Simulation summary

Crystal, Symmetry, Case, Theory, Result
MgNaAsO4, I-4, "Si_As, 1 in 5", MVS, calculated widest band gap in the vicinity of the Fermi level 4.795 eV; calculated HOMO-LUMO gap 0.000 eV
SnPbO3(11-20) surface, R-3c, 11.6 Å film, PBEsol, CBM depth below vacuum 4.53 eV